DFT results

1. Pd6Se [No. 166]: r2SCAN formation enthalpy 0.0 eV/atom
2. C2HfN2TaZr2 [No. 12]: SevenNet-0 (machine-learned potential) formation enthalpy -1.3 eV/atom
3. Ag2AuIn6Pd [No. 3], on the lattice of PdAuAg2Sn6: r2SCAN power reflection coefficient at 589 nm 83.48 %, n(589 nm) 1.264, extinction coefficient at 589 nm 5.048, n(193 nm) 0.622, extinction coefficient at 193 nm 1.617
4. C5H8Cl8V2O5 [No. 14]: r2SCAN+D3(BJ)-ATM atomic volume 15 A^3/atom
5. La5AuS8 [I-4]: r2SCAN me* 0.78 m0
6. AlCoCu [No. 107], -0.75% uniaxial strain along [100]: r2SCAN atomic volume 12 A^3/atom
7. PbZrN2 [R-3m]: r2SCAN K0 158 GPa
8. Hg4SiGe3 [Pmm2]: r2SCAN atomic volume 27 A^3/atom
9. Bi [No. 62], at 2 GPa: PBEsol (remark: doubtful) near-Fermi-level density of states (DOS, window half-width ≈ 0.2 eV) 0.404 states/eV per atom
10. B3C2Gd2 [No. 65], +1.5% uniaxial strain along [001], other dimensions held: PBEsol net magnetic moment μ 2.0 Bohr magnetons per atom
11. Br5ClCs2Ti [No. 107]: PBEsol formation enthalpy -1.7 eV/atom
12. Hf6Sb2V [No. 189], at 1.5 GPa: PBEsol near-Fermi-level density of states (DOS, window half-width ≈ 0.2 eV) 0.752 states/eV per atom